DFT results

Crystal & Symmetry & System & Functional & Remark & Result & measured \\
\hline
Zn2Ge3O8 & C2/m & (100) surface plane, thickness t = 14.4 Å & DFT-r2SCAN & - & specific surface energy 0.59 J/m² & - \\
Zr3HfN4 & P-6m2 & neutral Hf-on-Zr antisite (HfZr) (site 2 of 2), relative to the pure elements, supercell of 32 atoms & DFT-PBEsol & - & defect formation enthalpy ΔH_f 0.06 eV & - \\
Zn2Au2Ni & C2/m & - & SevenNet-l3i5 (machine-learned potential) & - & atomic volume 15.3 Å³/atom & - \\
PtIr2Ge4 & C2/m & (001) surface plane, thickness t = 11.3 Å & SOGGA & - & DOS within ~0.2 eV of E_F 0.468 states/eV per atom & - \\
Rh3MnSc2 & Cmmm & - & DFT-r2SCAN & - & atomic volume 15.6 Å³/atom & - \\
Al6PdGe2 & P31m & - & DFT-r2SCAN & - & DOS within ~0.4 eV of E_F 0.297 states/eV per atom & - \\
TlKI2 & R-3m & (11-20) surface plane, thickness t = 12.3 Å & DFT-HSE06 & - & average nearest-neighbor distance ⟨d_NN⟩ 3.444 angstrom; film thickness measured between the outermost atomic centers 9.959 angstrom; shortest nearest-neighbor distance 3.357 angstrom & - \\
YbRu2P2 & I4/mmm & - & DFT-r2SCAN & - & unit cell dimension a 4.029 angstrom; cell length c 9.592 angstrom & - \\
Au2ScYGe2 & P3m1 & (11-20) surface plane, thickness t = 8.7 Å & DFT-r2SCAN & - & specific surface energy 1.34 J/m² & - \\
Sn6Au2Pd & - & thin (100)-oriented layer, roughly 10 angstroms thick, using the ordered phase's crystallographic axes, outermost tin atoms replaced by lead & DFT-r2SCAN & - & calculated band gap 0.00 eV & - \\
La2CoRhO6 & R-3 & - & DFT-r2SCAN & - & net spin moment 0.40 μ_B/atom & - \\
Pb2KRbAs2 & P3m1 & neutral missing K atom (VK), supercell size: 24 atoms & DFT (LDA) & - & calculated largest energy gap near the Fermi level 0.439 eV; calculated gap between the highest occupied and lowest unoccupied levels 0.000 eV & - \\
Nb2Ta6Ti & P-3m1 & Mo replacing Nb (MoNb), 1 of 8 replaced & MACE-MPA-0 (machine-learned potential) & - & substitutional energy -0.30 eV & - \\
rock-salt GaP & Fm-3m & (001) surface, 12.7 Å film & DFT-PBEsol & - & calculated band gap 0.00 eV & bulk GaP (phase not stated): band gap 2.24 eV (indirect, approximate) \\
cubic Mg2Ge & - & (110) surface plane, thickness t = 9.0 Å & DFT-HSE06 & - & CBM depth below vacuum 3.26 eV & - \\
Zr2PtPdAl2 & P-6m2 & neutral Pt vacancy, 36-atom cell & r2SCAN+rVV10 & - & DOS within ~0.4 eV of E_F 0.578 states/eV per atom & - \\
Co4Ir8Mo3Ta & Cm & - & DFT-r2SCAN & - & heat of formation -0.26 eV/atom & - \\
Sr2P & R-3m & (11-20) surface, 6.7 Å film & r2SCAN+rVV10 & - & specific surface energy 0.71 J/m² & - \\
MgTl2SiSe4 & I-42m & - & DFT-PBEsol & - & heat of formation -0.64 eV/atom & - \\
RuPtO4 & P21/c & (010) surface, 6.7 Å film & TM & doubtful: it includes the strain energy of another functional's geometry & specific surface energy 1.80 J/m² & - \\
TeSeO4 & Ima2 & - & DFT-HSE06 & - & threshold energy for strong absorption (10 per micrometer) 4.243 eV; reflectivity at 589 nm 12.99 %; refractive index at 589 nm 2.127; k at 589 nm 0.000; refractive index at 193 nm 2.200; k at 193 nm 1.325 & - \\
Bi3S4 & R-3m & - & HSE06+D3(BJ) & - & DOS within ~0.2 eV of E_F 0.295 states/eV per atom & - \\
TaNb2VC4 & P4/mmm & Hf replacing Nb (Hf_Nb), 1 of 8 replaced & DFT-r2SCAN & doubtful & substitutional energy -0.83 eV & - \\
NiZrGe & P6_3mc & (11-20) surface plane, thickness t = 8.1 Å & DFT (LDA) & - & DOS within ~0.2 eV of E_F 0.600 states/eV per atom & - \\
Al7N2As5 & Cm & Si replacing Al (SiAl) (site 4 of 4), 1 of 14 replaced & DFT (LDA) & doubtful: it includes the strain energy of another functional's geometry & substitutional energy 0.88 eV & - \\
La2Pd6Al & R-3m & - & optB86b-vdW & doubtful: it includes the strain energy of another functional's geometry & heat of formation -0.86 eV/atom & - \\
Cs2TeCl4Br2 & I4/mmm & (100) surface plane, thickness t = 3.8 Å & HISS & doubtful: it includes the strain energy of another functional's geometry & specific surface energy 0.09 J/m² & - \\
Al5Ag6 & Cm & Pb replacing Al (PbAl) (next to 4 Ag and 8 Al), 1 of 15 replaced & DFT-HSE06 & - & DOS within ~0.4 eV of E_F 0.275 states/eV per atom & - \\
V2Ti2N & P4/mmm & - & HISS & doubtful: the cell and its end members may not have kept one structure & mixing enthalpy with respect to Pm-3m Ti4N and Pm-3m V4N -65.17 meV atom⁻¹ & - \\
HfTa2MoC4 & C2/m & (010) surface, 7.9 Å film & PET-OMAD-S (machine-learned potential) & - & specific surface energy 3.28 J/m² & - \\
AlInCl6 & C2 & - & r2SCAN+D3(BJ) & - & calculated smallest direct gap 4.515 eV & - \\
MgHg2S3 & Imm2 & - & DFT-HSE06 & - & unit cell dimension a 4.142 angstrom; b 12.36 angstrom; cell length c 5.808 angstrom; D_calc 5.825 g/cc; average nearest-neighbor distance ⟨d_NN⟩ 2.490 angstrom; shortest nearest-neighbor distance 2.453 angstrom & - \\